First-principles data

crystal & space group & theory & remark & result \\
\hline
Pm$_4$Lu$_2$O$_9$ & Cm & HSE06 & 4f levels left out & calculated E$_{gap}$ 5.2 eV \\
Cs$_2$LiSbF$_6$ & P4/nmm & HSE06 & - & calculated E$_g$^dir 6.42 eV \\
BiAsI4Cl2 & P-1, triclinic & r2SCAN+D4 & - & formation energy -0.6 eV/atom \\
Ac$_2$NiMnO$_6$ & R-3 & r²SCAN & - & atomic volume 12 Å³/atom \\